formula; symmetry; case; theory; remark; result
HfSn2SiO8; Cmmm; -; r²SCAN+rVV10; -; CBM effective mass 0.32 m₀
Ga3AsBi2; Cmc2_1; same cell size and shape as Ga3AsSb2; TASK; -; density of electronic states g(E) within roughly 0.4 eV on either side of the Fermi level 0.022 states/eV per atom
ErBa2PO6; Fm-3m; -; MACE-MPA-0 (machine-learned potential); -; formation energy -2.86 eV per atom
PdCoSi; F-43m; -; PBEsol; -; formation energy -0.43 eV per atom
AuAgZr; I4mm; same cell size and shape as TiAgAu; HSE06; without LO-TO splitting; ω_max(Γ) 225 cm^-1
Pb6Se5Te; C2/m; -; LDA; doubtful: it includes the strain energy of another functional's geometry; formation energy -0.46 eV per atom
ZnAu2Sr2Si5; Amm2; ε_[100] = -1%, uniaxial; PBEsol; -; volume per atom 19.2 Å³ per atom
CuAg2Co3; C2/m; -; BEEF-vdW; -; formation energy 0.29 eV per atom
Al2PAs; Pmn21; -; HSE06; -; calculated bandgap energy 2.09 eV
ZnCd3SeTe3; R3m; -; SevenNet-0 (machine-learned potential); -; formation energy -0.49 eV per atom
SrRhGa; P4/nmm; -1.5% biaxial strain in the (001) plane; HISS; without LO-TO splitting; ω_max(Γ) 253 cm^-1
Ga3Mo; Pm-3m; -; HSE06; -; "density of electronic states g(E) within roughly 0.2 eV on either side of the Fermi level 0.433 states/eV per atom; degree of spin polarisation around EF -7.14 %; largest local spin magnetic moment μ_spin 1.656 Bohr magnetons"
Ti2As3S; P4mm; -; PBEsol; -; "shear modulus (VRH average) 57.86 GPa; Hill Young's modulus EH 150.0 GPa; elastic tensor component C11 180.1 GPa; elastic tensor component C12 119.8 GPa; elastic tensor component C13 64.16 GPa; elastic tensor component C33 245.9 GPa"
CdZn4Se2Te3; R3m; -; SevenNet-l3i5 (machine-learned potential); -; "elastic tensor component C44 15.80 GPa; ν (Hill average) 0.326; longitudinal wave speed cL in a polycrystal 3.628 km s⁻¹; polycrystalline transverse sound velocity 1.843 km s⁻¹; θD^el 201.5 K"
CrTa5; C2/m; -; r2SCAN; -; "a-axis lattice constant 10.29 Å; b-axis length 3.198 Å; unit cell dimension c 6.528 Å; theoretical density 15.57 g/cc; mean nearest-neighbour distance 2.726 Å; lattice angle β of the conventional cell 108.2 °"
cubic Laves phase CuBe2; -; -; HISS+SOC; -; calculated bandgap energy 0.00 eV